Within r²SCAN-D4//PBE0-D3(BJ), the gas-phase reaction SiI3N(C(CH3)(NCH3))(CH3) → CH3NC(CH3)NCH2 + SiHI3 (remark: the same calculation in ωB97M-V missed its lab check on main-group barriers) is found to have an Eyring activation enthalpy at 298 K (single step) of 217.0 kJ/mol.

Within CCSD(T)//PBE0-D3(BJ), the gas-phase reaction WCl5 + H2 → WHCl4 + HCl (remark: not checked against measurements; spin-orbit coupling is treated only roughly) is found to have an enthalpy of activation, ΔH‡, at T = 298 K for a single step, with separated reactants as the zero of enthalpy of 110.6 kJ/mol.

the gas-phase ligand exchange MoH2Cp2 + AlCl3 → MoHCp2Cl + AlHCl2 was studied in ωB97M-V//ωB97X-D3(BJ) (remark: not checked against measurements; the saddle lies below the separated products), where its Δ‡H at 298 K (singlet PES, referenced to separated reactants) equals 23.1 kJ/mol.

Within r²SCAN-D4//ωB97X-D3(BJ), the gas-phase reaction C6H5NH2 + SiF(OSiH3)3 → HF + Si(OSiH3)3(NHC6H5) (second reactant: a molecular model of a fluoride; surface modeled: silica) (remark: not checked against measurements) is found to have a Δ‡H at 298 K (singlet PES, referenced to separated reactants) of 91.5 kJ/mol.

Within ωB97M(2)//PBE0-D3(BJ), the gas-phase reaction GaMe2(NEt2) → GaHMe2 + EtN=CHMe (remark: not checked against measurements) is found to have a one-step enthalpy of the transition state relative to the reactants at 298 K of 150.2 kJ/mol.

Within r²SCAN-D4//PBE0-D3(BJ), the gas-phase reaction Ni(dmap)2 + HF → NiF(dmap) + Hdmap (dmap: 1-dimethylamino-2-propoxo) (remark: not checked against measurements; the saddle lies below the separated products; a ground state's spin is unsure; the reactants first form a complex; the products need a change of spin; the barrier from the reactants' complex may be much higher) is found to have an enthalpy of activation, ΔH‡, at T = 298 K for a single step, with separated reactants as the zero of enthalpy of -29.3 kJ/mol.

Within optB88-vdW//PBE0-D3(BJ), the gas-phase reaction Cu(iPr-amd) → CuH + CH3CH(CH3)NC(CH3)NC(CH3)CH3 (iPr-amd: N,N'-diisopropylacetamidinate) (remark: the same calculation in ωB97M-V missed its lab check on main-group barriers; the saddle lies below the separated products) is found to have an Eyring activation enthalpy at 298 K (single step) of 33.2 kJ/mol.

Within PW6B95-D3(BJ)//ωB97X-D3(BJ), the gas-phase abstraction TiCpCl3 + H → TiCpCl2 + HCl (remark: the same calculation in ωB97M-V missed its lab check on activation energies) is found to have a Δ‡H at 298 K (doublet PES, referenced to separated reactants) of 16.0 kJ/mol.

the gas-phase reaction Sn(OiPr)4 → Sn(OH)(OiPr)3 + propene was studied in ωB97M-V//PBE0-D3(BJ) (remark: not checked against measurements), where its one-step enthalpy of the transition state relative to the reactants at 298 K equals 246.5 kJ/mol, its one-step Gibbs energy of the transition state relative to the reactants at 298 K and 1 bar equals 240 kJ/mol, its one-step Gibbs energy of the transition state relative to the reactants at 500 K and 1 bar equals 236 kJ/mol and its one-step Gibbs energy of the transition state relative to the reactants at 700 K and 1 bar equals 231 kJ/mol.

the gas-phase reaction CH3CH(CH3)NCHCH3 → CH3CHCH2 + CH3CHNH was studied in r²SCAN+rVV10//PBE0-D3(BJ) (remark: the same calculation in ωB97M-V missed its lab check on main-group barriers), where its Eyring activation enthalpy at 298 K (single step) equals 249.4 kJ/mol.

the gas-phase reaction Al(CH3)3 → Al(CH2)(CH3) + CH4 was studied in ωB97M-V//PBE0-D3(BJ) in PySCF (remark: this method missed its lab check on main-group barriers), where its Eyring activation enthalpy at 298 K (single step) equals 322.6 kJ/mol.

Within ωB97M(2)//ωB97M-V, the gas-phase reaction Mo(NtBu)2(StBu)2 → Mo(NtBu)2(SH)(StBu) + Me2C=CH2 (remark: not checked against measurements) is found to have a one-step enthalpy of the transition state relative to the reactants at 298 K of 217.4 kJ/mol.

Within r²SCAN-D4//PBE0-D3(BJ), the gas-phase reaction Ni(dmap)2 + H2 → NiH(dmap) + Hdmap (dmap: 1-dimethylamino-2-propoxo) (remark: not checked against measurements; the saddle lies below the separated products; a ground state's spin is unsure; the products need a change of spin; oxidative addition wasn't searched) is found to have an enthalpy of activation, ΔH‡, at T = 298 K for a single step, with separated reactants as the zero of enthalpy of 120.4 kJ/mol.

Within PW6B95-D3(BJ)//ωB97X-D3(BJ), gas-phase silyl group transfer between ZnCl2 and SiH2Cl2 producing Zn(SiHCl2)Cl and HCl (remark: not checked against measurements) is found to have a Δ‡H at 298 K (singlet PES, referenced to separated reactants) of 162.9 kJ/mol.

the gas-phase abstraction Ru(C2H5)Cp(CO)2 + H → Ru(C2H4)Cp(CO)2 + H2 was studied in r²SCAN-D4//ωB97X-D3(BJ) (remark: the same calculation in ωB97M-V missed its lab check on activation energies), where its Δ‡H at 298 K (doublet PES, referenced to separated reactants) equals -10.5 kJ/mol.

Within PBE0-D3(BJ), the gas-phase reaction Si(tBu)F3 → SiHF3 + Me2C=CH2 (remark: not checked against measurements) is found to have a one-step enthalpy of the transition state relative to the reactants at 298 K of 332.3 kJ/mol and an entropy of activation at 298 K and 1 bar (one step) of 3 J/(mol K).

the gas-phase reaction TiBr4 + HF → TiFBr3 + HBr was studied in ωB97M(2)//PBE0-D3(BJ) (remark: not checked against measurements; the barrier from the reactants' complex may be much higher), where its enthalpy of activation, ΔH‡, at T = 298 K for a single step, with separated reactants as the zero of enthalpy equals 44.2 kJ/mol.

Within CCSD(T)//ωB97M-V, the gas-phase reaction BMe2Et → BHMe2 + C2H4 (remark: the same calculation in ωB97M-V missed its lab check) is found to have a one-step enthalpy of the transition state relative to the reactants at 298 K of 147.4 kJ/mol.

the gas-phase reaction Pb(NEt2)2 → Pb(NHEt)(NEt2) + C2H4 was studied in PBE0-D3(BJ) (remark: not checked against measurements), where its one-step enthalpy of the transition state relative to the reactants at 298 K equals 228.4 kJ/mol and its entropy of activation at 298 K and 1 bar (one step) equals -6 J/(mol K).

the gas-phase ligand exchange Pt(acac)2 + AlH(CH3)2 → PtH(acac) + Al(acac)(CH3)2 (acac: acetylacetonate) was studied in PW6B95-D3(BJ)//ωB97X-D3(BJ) (remark: not checked against measurements), where its Δ‡H at 298 K (singlet PES, referenced to separated reactants) equals -20.4 kJ/mol.

the gas-phase reaction CH3C(CH2)OH → CH3CCH + H2O was studied in optB88-vdW//PBE0-D3(BJ) (remark: the same calculation in ωB97M-V missed its lab check on main-group barriers), where its Eyring activation enthalpy at 298 K (single step) equals 309.9 kJ/mol.

the gas-phase reaction BH2F → BF + H2 was studied in PBE0-D3(BJ) (remark: the same calculation in ωB97M-V missed its lab check on main-group barriers), where its Eyring activation enthalpy at 298 K (single step) equals 386.9 kJ/mol and its activation entropy at 298 K and 1 bar (one step) equals 7 J/(mol K).

Within CCSD(T)//PBE0-D3(BJ), the gas-phase reaction TaHF4 → TaF3 + HF (remark: not checked against measurements; the saddle lies below the separated products) is found to have a one-step enthalpy of the transition state relative to the reactants at 298 K of 268.6 kJ/mol.

the gas-phase reaction GaMe2(OMe) → GaHMe2 + HCHO was studied in PBE0-D3(BJ) (remark: not checked against measurements; the saddle lies below the separated products), where its one-step enthalpy of the transition state relative to the reactants at 298 K equals 147.5 kJ/mol and its entropy of activation at 298 K and 1 bar (one step) equals -11 J/(mol K).